First-principles data

compound & space group & functional & remark & result & experiment \\
\hline
Au2AgTiP5 & C2/m, monoclinic & r2SCAN+rVV10 & - & formation energy from the elements -0.30 eV/atom & - \\
IrScBiO6 & P212121, orthorhombic & r2SCAN+rVV10 & - & atomic volume 12.3 Å³ per atom & - \\
InYN2 & R3m, rhombohedral & r2SCAN & - & formation energy from the elements -0.96 eV/atom & - \\
CaGeO3 wollastonite & - & r2SCAN & - & B0 88 GPa & bulk modulus 82 GPa (wollastonite) \\
(112)-oriented AgPt4Mn surface & P4/mmm, tetragonal & r2SCAN & - & surface formation energy 1.67 J/m^2 & - \\
Hf2PdO5 & P212121, orthorhombic & r2SCAN & - & net spin moment 0.00 μB per atom & - \\
VRu2O4F2 & Pmn21, orthorhombic & r2SCAN+U & - & formation energy from the elements -1.87 eV/atom & - \\
SrCaCrTiO6 & C2/c & r2SCAN+U & - & B0 190 GPa & - \\
PAt3O4 & P4/nmm, tetragonal & r2SCAN+rVV10 & - & formation energy from the elements -1.06 eV/atom & - \\
Al5Be19Fe5B & R3m, rhombohedral & r2SCAN & - & atomic volume 8.9 Å³ per atom & - \\
Ru7Si8 & P1, triclinic & derived from the RPA on the volume (on r2SCAN's orbitals) & - & density calculated in the random-phase approximation 7.64 g/cm³ & - \\
NiCo3 & P63/mmc, hexagonal & PBEsol & - & net spin moment 1.37 μB per atom & - \\
VTa2C2 & R-3m, rhombohedral & r2SCAN & - & crystallographic density Dx 12.22 g/cm³; energy above the convex hull of competing phases 66 meV atom⁻¹; cohesive energy (E_coh) 7.79 eV/atom; density of states at the Fermi energy 0.32 per eV per atom & - \\
BiCs4B3N6 & Im-3m, cubic & r2SCAN & - & atomic volume 20.1 Å³ per atom & - \\
zinc-blende CdTe & - & HSE06 & - & theoretical min. direct gap 1.57 eV; bandgap calculated with spin–orbit coupling (SOC) 1.27 eV & band gap 1.45 eV (bulk) \\
Si2Bi2Se & P2/m, monoclinic & r2SCAN+rVV10 & - & net spin moment 0.00 μB per atom & - \\
Al2FeTa & Pnma, orthorhombic & r2SCAN & - & theoretical Eg 0.00 eV & - \\
Bi2RhCo & Pmm2, orthorhombic & r2SCAN+rVV10 & - & crystallographic density Dx 10.63 g/cm³; cohesive energy (E_coh) 3.81 eV/atom; density of states at the Fermi energy 0.679 per eV per atom & - \\
(230)-oriented low-temperature Li3AsO4 surface & - & r2SCAN & - & surface formation energy 0.57 J/m^2 & - \\
AlSn3Sb3 & Pnma & r2SCAN+rVV10 & - & net spin moment 0.00 μB per atom & - \\
Ga3FeSc & Pm-3m, cubic & r2SCAN & not an altermagnet & maximum spin polarization of the current over all directions 0.00 %; maximal altermagnetic spin-splitting energy 0.00 eV; mean altermagnetic spin-splitting energy ⟨ΔE⟩ 0.000 eV & - \\
Al2CrTe4 & P-3m1 & r2SCAN & - & crystallographic density Dx 4.72 g/cm³; cohesive energy (E_coh) 3.30 eV/atom; density of states at the Fermi energy 0.291 per eV per atom & - \\
IrNiMnScY & Pmn21, orthorhombic & r2SCAN & - & atomic volume 18.2 Å³ per atom & - \\
Pb4PdCs3 & Pmmn, orthorhombic & r2SCAN+DMFT at 600 K with a fixed double counting, paramagnetic & - & DMFT spectral gap in the paramagnetic state 0.0 eV; DMFT mass enhancement 1.01; electronic specific heat coefficient γ per formula unit from dynamical mean-field theory 5.1 mJ/(mol K²); largest single-axis instantaneous local moment from dynamical mean-field theory 0.62 μB; largest persistent on-site moment along one axis in the paramagnetic DMFT solution 0.00 μB & - \\